First-principles data

crystal  case  method  remark  highest overall barrier between any state and a later state, with the desorption step counted [eV]
amorphous InGaZnO4 (6.9 OH/nm²)  etch step *Ga + *OH + HF(g) + H2O(g) → *Ga-F + H2O(g) + H2O(g) (HF turning OH into H2O, with H2O as the proton's relay, with its F going to Ga), lateral cell area of 1.16 nm²  rev-vdW-DF2//r2SCAN+rVV10  not checked against measurements; no saddle was found; one patch of a glass that a learned potential made; the barrier from the intact adsorbed state is unknown; the surface is metastable, as it has a lower form  1.23